Computed values

DFT (LDA) run on wurtzite aluminum monophosphide in P6₃mc, (11-20) plane strained biaxially by -1.2% finished: lowest q = 0 optical phonon frequency ν_opt (minus sign if imaginary) = 95.02 cm-1
MACE-MPA-0 (machine-learned potential) run on orthorhombic NbO₈SnZr₂ in Amm2 finished: lowest q = 0 optical phonon frequency ν_opt (minus sign if imaginary) = -75.79 cm-1
DFT-PBE run on NbMo in Cmmm, at 16 GPa finished: lowest q = 0 optical phonon frequency ν_opt (minus sign if imaginary) = 202.1 cm-1
DFT-PBEsol run on HfOSe, isolated sheet finished: lowest q = 0 optical phonon frequency ν_opt (minus sign if imaginary) = 129.2 cm-1
DFT-PBE run on rhombohedral Ge₃Si in R3m, (11-20) plane strained biaxially by -1.2% finished: lowest q = 0 optical phonon frequency ν_opt (minus sign if imaginary) = 66.14 cm-1
DFT (LDA) run on CaSeS in Cc finished: lowest q = 0 optical phonon frequency ν_opt (minus sign if imaginary) = 67.91 cm-1
DFT (r2SCAN) run on CdI2, sheet, +4% biaxial strain in its plane finished: lowest q = 0 optical phonon frequency ν_opt (minus sign if imaginary) = 48.32 cm-1
PBE+D3(BJ) run on hexagonal gallium monosulfide in P-6m2 finished: lowest q = 0 optical phonon frequency ν_opt (minus sign if imaginary) = 26.00 cm-1, one-third of the trace of the high-frequency dielectric tensor = 6.588, static refractive index n(0) averaged over directions = 2.567 [experimental value: GaS (P63/mmc): refractive index 2.715 (at 633 nm); GaS (hexagonal, P63/mmc): electronic permittivity 5.3 (along c)]
WC run on orthorhombic SSe₂Sn₄Te in Pmm2 finished: lowest q = 0 optical phonon frequency ν_opt (minus sign if imaginary) = -61.66 cm-1
DFT-PBEsol run on MgZnO2 in P3m1, -3% biaxial strain in the (10-10) plane finished: lowest q = 0 optical phonon frequency ν_opt (minus sign if imaginary) = 80.18 cm-1, one-third of the trace of the high-frequency dielectric tensor = 4.081, static refractive index n(0) averaged over directions = 2.020
PET-MAD-S 1.6 (machine-learned potential) run on Sc2InYN4 in P2/m finished: lowest q = 0 optical phonon frequency ν_opt (minus sign if imaginary) = 124.0 cm-1
SevenNet-0+D3(BJ) (machine-learned potential) run on hexagonal BeNaSb in P6₃/mmc, -2.4% biaxial strain in (0001), no Poisson relaxation finished: lowest q = 0 optical phonon frequency ν_opt (minus sign if imaginary) = 42.72 cm-1